formula  symmetry  system  functional  smallest direct quasiparticle gap from G0W0 on top of r2SCAN [eV]  offset of the smallest direct gap above the band gap in G0W0 starting from r2SCAN [eV]
Mg₃Al₃N₅  P2₁/c, monoclinic  start: r²SCAN  G0W0@r2SCAN  4.02  0.00